{"formula": "SnZr₃STe₇", "sg": "No. 156", "case": "(0001) in-plane biaxial strain of -1.2%", "xc": "rVV10", "density of states within about 0.4 eV of the Fermi level [states/eV per atom]": 0.418, "energy relative to the unstrained cell [meV/atom]": 2.503, "mean in-plane stress, positive in tension [GPa]": -0.983}
{"formula": "FeIr₃ intermetallic", "sg": "No. 166", "xc": "PBEsol+SOC", "density of states within about 0.4 eV of the Fermi level [states/eV per atom]": 1.253, "largest spin moment on one atom [μB]": 2.617, "largest orbital moment on one atom, in size [μB]": 0.107}
{"formula": "ordered Hf₀.₇₅Zr₀.₂₅Se₁.₅Te₀.₅", "sg": "No. 10", "xc": "DFT (LDA)", "density of states within about 0.4 eV of the Fermi level [states/eV per atom]": 0.196}
{"formula": "CTi₂", "sg": "No. 164", "xc": "DFT (r2SCAN)", "density of states within about 0.4 eV of the Fermi level [states/eV per atom]": 0.781, "Drude plasma energy (mean over directions) [eV]": 3.499, "Drude plasma energy (in the basal plane) [eV]": 3.851, "Drude plasma energy (along c) [eV]": 2.661, "resistivity times mean free path, ρλ (mean over directions) [10⁻¹⁶ Ω m²]": 14.22, "resistivity times mean free path, ρλ (in the basal plane) [10⁻¹⁶ Ω m²]": 11.70}
{"formula": "TaPt₂ intermetallic", "sg": "No. 139", "xc": "TM", "density of states within about 0.4 eV of the Fermi level [states/eV per atom]": 0.397}
{"formula": "In₃SbSeS", "sg": "No. 63", "xc": "AM05", "density of states within about 0.4 eV of the Fermi level [states/eV per atom]": 0.326}
{"formula": "PtCu3", "sg": "Pm-3m", "xc": "r2SCAN+rVV10", "density of states within about 0.4 eV of the Fermi level [states/eV per atom]": 0.438}
{"formula": "CaRu2S4O2", "sg": "C2", "xc": "DFT-PBEsol", "density of states within about 0.4 eV of the Fermi level [states/eV per atom]": 0.640, "highest zone-centre vibration of the computed cell [cm⁻¹]": 540.5}
{"formula": "WAl", "sg": "P4/nmm", "xc": "AM05", "density of states within about 0.4 eV of the Fermi level [states/eV per atom]": 0.493, "Drude plasma energy (mean over directions) [eV]": 4.548, "Drude plasma energy (in the basal plane) [eV]": 5.074, "Drude plasma energy (along c) [eV]": 3.251, "resistivity times mean free path, ρλ (mean over directions) [10⁻¹⁶ Ω m²]": 13.57, "resistivity times mean free path, ρλ (in the basal plane) [10⁻¹⁶ Ω m²]": 10.98}
{"formula": "Hf₂CrIn intermetallic", "sg": "No. 65", "xc": "LDA (VWN)", "density of states within about 0.4 eV of the Fermi level [states/eV per atom]": 0.741}
{"formula": "titanium selenide (TiSe₂)", "sg": "No. 60", "case": "(001) in-plane biaxial strain of -0.8%", "xc": "vdW-DF-C09", "remark": "doubtful", "density of states within about 0.4 eV of the Fermi level [states/eV per atom]": 0.411}
{"formula": "WTiSe3Te", "sg": "P3m1", "xc": "rVV10", "density of states within about 0.4 eV of the Fermi level [states/eV per atom]": 0.436}
{"formula": "InGa₂N₂As", "sg": "No. 44", "xc": "DFT-PBEsol", "density of states within about 0.4 eV of the Fermi level [states/eV per atom]": 0.161}
{"formula": "TiZn₅ intermetallic", "sg": "No. 10", "xc": "hybrid DFT (HSE06)", "density of states within about 0.4 eV of the Fermi level [states/eV per atom]": 0.381}
{"formula": "InGaY4Sb6", "sg": "Cm", "xc": "DFT (r2SCAN)", "density of states within about 0.4 eV of the Fermi level [states/eV per atom]": 0.171}
{"formula": "TaGa2", "sg": "P4/mmm", "xc": "sX-LDA", "density of states within about 0.4 eV of the Fermi level [states/eV per atom]": 0.447}
{"formula": "ordered Al₀.₇₅Ga₀.₂₅Te", "sg": "No. 221", "xc": "DFT-PBEsol", "density of states within about 0.4 eV of the Fermi level [states/eV per atom]": 0.351, "highest zone-centre vibration of the computed cell [cm⁻¹]": 173.8}
{"formula": "scandium carbide (Sc₂C)", "sg": "No. 166", "xc": "DFT (r2SCAN)", "density of states within about 0.4 eV of the Fermi level [states/eV per atom]": 0.619}
{"formula": "silver aluminum boride (Ag₃AlB₈)", "sg": "No. 191", "xc": "DFT-PBEsol", "density of states within about 0.4 eV of the Fermi level [states/eV per atom]": 0.231}
{"formula": "MgScCu₂Ag₂ intermetallic", "sg": "No. 44", "xc": "DFT (r2SCAN)", "density of states within about 0.4 eV of the Fermi level [states/eV per atom]": 0.493, "highest zone-centre vibration of the computed cell [cm⁻¹]": 276.1, "energy of mixing from MgScCu4 and MgScAg4 in the F-43m structure [meV/atom]": 40.29}
{"formula": "Ti₄CoIrAl₄ intermetallic", "sg": "No. 2", "xc": "DFT (LDA)", "density of states within about 0.4 eV of the Fermi level [states/eV per atom]": 0.875, "largest spin moment on one atom [μB]": 0.000}
{"formula": "Sc2ZrPdPt2", "sg": "C2/c", "xc": "r2SCAN+SOC", "density of states within about 0.4 eV of the Fermi level [states/eV per atom]": 0.468}
{"formula": "lutetium tungsten oxide (LuWO₄)", "sg": "No. 13", "case": "(010) in-plane biaxial strain of +2.4%", "xc": "DFT (r2SCAN)", "density of states within about 0.4 eV of the Fermi level [states/eV per atom]": 0.436, "energy relative to the unstrained cell [meV/atom]": 12.06, "mean in-plane stress, positive in tension [GPa]": 6.704}
{"formula": "Sc₄Zr₂ZnGaC₂", "sg": "No. 139", "xc": "HSE03", "density of states within about 0.4 eV of the Fermi level [states/eV per atom]": 0.294, "shear modulus (Hill average) [GPa]": 98.43, "Young's modulus (Hill average) [GPa]": 231.0, "highest zone-centre vibration of the computed cell [cm⁻¹]": 577.6, "Poisson's ratio (Hill average)": 0.173, "longitudinal speed of sound in a polycrystal [km/s]": 7.186}